First-principles data

cubic aluminum nitride [No. 216], (1 1 0) surface, 13.9 Å film by HSE06 -> ionization energy 6.33 eV [measured: AlN (P63mc): ionisation energy = 9.5 eV (air-exposed epitaxial film, unchanged after sputter and anneal, synchrotron ARUPS)]
γ-TaNO, (1 0 0) surface, 18.6 Å film by MS2 -> ionization energy 6.93 eV